Computed values

formula	space group	system	method	shortest Ar-O distance [Å]	shortest Ar-Ir distance [Å]	distance of Ar from the nearest ideal O site [Å]	length of Ar's hop [Å]
IrO2	P42/mnm	Ar hopping between interstitial positions, highest saddle point on the [001] migration path, Ar adjacent to 8 O and 4 Ir	r2SCAN meta-GGA	2.30	2.51	1.82	1.59